Calculated properties

Task: estimate the RPBE//r²SCAN+rVV10 result for the reaction GeH4(g) + H* → GeH3* + H2(g) (exchange with a surface group; the molecule's Ge atom gives one of its own H atoms to the leaving group, and takes the surface's) at a surface Si atom on hydrogen-passivated silicon (001) surface with 2×1 periodicity (2.36 nm² cell) (remark: not checked against measurements).
Answer: adsorption energy before reaction (negative if bound) 0.18 eV, ΔE_rxn from the separated reactants to the separated products -0.09 eV, E(adsorbed products) − E(separated reactants), before desorption -0.09 eV and product desorption energy 0.00 eV